Within r2SCAN meta-GGA, Na₂Mg₃Cl₈ in R3̄m is found to have a zz component of the Na electric-field-gradient tensor in its principal axis system of -0.54 ×10²¹ V/m², an asymmetry parameter η of the Na EFG tensor of 0.00, a magnitude of the Na quadrupole coupling constant of 1.36 MHz, a max. NQR freq. (Na) of 0.682 MHz, a zz component of the Mg electric-field-gradient tensor in its principal axis system of 0.34 ×10²¹ V/m² and an asymmetry parameter η of the Mg EFG tensor of 0.55.
Ca₂Pt₄Sn₃ in Cmce was studied in r2SCAN meta-GGA, where its C_abs/V of a small sphere in water (400–700 nm) equals 24 μm²/μm³ and its C_abs/V of a small sphere in water (700–1350 nm) equals 5.2 μm²/μm³.